First-principles data

With DFT (r2SCAN), we obtain for W₅NiIr₆ [No. 71] a theoretical band gap of 0.00 eV.

Calculations on TbNiSn [Pnma] with DFT (r2SCAN) yield a compression modulus of 97 GPa.

Calculations on Cs₄Re₆S₁₃ [No. 15] with r2SCAN+rVV10 yield a mh at 3° to the (001) plane normal of 1.0 m_0, a hole band mass in a direction inclined at 3° to [100] of 2.0 m_0 and an effective hole mass parallel to b of 20 m_0.

With DFT (r2SCAN), we obtain for Sc₈GeAs₃Te₄ [No. 166] a Sc 3d partial density of states at the Fermi level per eV per Sc atom of 0.73, a Ge 4s partial density of states at the Fermi level per eV per Ge atom of 0.003, a Ge 4p partial density of states at the Fermi level per eV per Ge atom of 0.070, an As 4s partial density of states at the Fermi level per eV per As atom of 0.004, an As 4p partial density of states at the Fermi level per eV per As atom of 0.048 and a Te 5s partial density of states at the Fermi level per eV per Te atom of 0.003.

With DFT (r2SCAN), we obtain for Cr₃Co₃B₄ [No. 38] a smallest boron–boron separation d_min of 1.77 Å, a first-neighbor distance r(Co–B) of 2.06 Å and a first-neighbor distance r(Cr–B) of 2.21 Å.

Calculations on CeMgSi2 [I41/amd] with DFT (r2SCAN) yield a magnetic moment per atom of 0.00 μB/atom.

Experiment gives MnF2 (P42/mnm) an ordered moment of 5 μB (rutile, for Mn). With hybrid DFT (HSE06), we obtain for rutile MnF2 [P42/mnm] a largest unsigned sphere-projected magnetic moment among manganese sites of 4.27 μB.

Calculations on Y₃AgCd₃Ga₂ [No. 189] with DFT (r2SCAN) yield a ħω_p of 3.41 eV, a root-mean-square Fermi velocity of 5.24 ×10⁵ m/s, a ρ0 × λ of 23.8 ×10⁻¹⁶ Ω m², a minimum unscreened plasma frequency of 2.35 eV, a highest plasma frequency ωp in any direction of 4.88 eV and a resistivity–mean free path product along the best axis of 11.4 ×10⁻¹⁶ Ω m².

With r2SCAN+U, we obtain for TlFeO₃ [No. 62] a size of the spin moment per iron atom with spin-orbit interaction included of 3.96 μB.

Calculations on Sc₂RuAl [No. 123] with DFT (r2SCAN) yield an absorption cross section per unit volume of a small sphere in water from 400 to 700 nm of 12 μm²/μm³ and an absorption cross section per unit volume of a small sphere in water from 700 to 1350 nm of 5.9 μm²/μm³.

Calculations on ZrNi₄Zn₃ [No. 51] with DFT (r2SCAN) yield a volume of 12.8 Å3/atom.

With hybrid DFT (HSE06), we obtain for PuNbO₄ [No. 15] a theoretical band gap of 2.64 eV.